Within HSE06, La on Al's site next to interstitial H in α-Al2O3 (R-3c) is found to have a binding energy (positive if they attract) (Fermi level at mid-gap) of 0.46 eV, a binding energy (positive if they attract) (Fermi level at the conduction band's bottom) of 0.15 eV and a binding energy (positive if they attract) (between neutral defects) of 0.03 eV.